With r2SCAN, we obtain for Mn₂Pd₃ (space group I4/mmm) an incompressibility of 147 GPa.